DFT results

[DFT (r2SCAN)] near-interface N dangling bond with two Si back bonds for Si3N4 on polar-oriented Al0.25Ga0.75N, 5.5 Å into the amorphous Si3N4 from interface 1, the metal face, (0001), of Al0.25Ga0.75N against Si3N4, total charge 0, reaction: N• + H2 → N-H + H (remark: one path at one site in one model; the released atom ends up bonded, not free; the start is hardly a minimum; not checked against measurements): EIS − E(DB⁰) − E(H2, gas) = 1.11 eV
[HISS] C dangling bond (three Si back-bonds) near the nitrided SiO2/4H-SiC(0001) and (000-1) interfaces, 0.9 Å into the 4H-SiC from interface 2, the C face, (000-1), of 4H-SiC against nitrided SiO2, total charge 0, reaction: C• + H2 → C-H + H (remark: one path at one site in one model; the same calculation in HSE06 missed its lab check): EIS − E(DB⁰) − E(H2, gas) = 0.59 eV, ETS relative to neutral DB + H2(g) = 0.85 eV, final-state energy on the reaction path, measured from the unreacted neutral dangling bond and isolated H2 = 0.65 eV, ΔE(∞), reactants and products each at infinite separation = 0.19 eV